First-principles data

| Formula | Symmetry | Functional | Result |
|---|---|---|---|
| FeRu2Al3 | P4/mmm | r²SCAN | Im ε$_{inter}$ at ħω = 3 eV 11; Im ε$_{inter}$ at ħω = 5 eV 6.0 |
| AuPdHfSc | F$\bar{4}$3m, no. 216 | r²SCAN | N(E$_F$) with SOC 0.75 per eV per atom |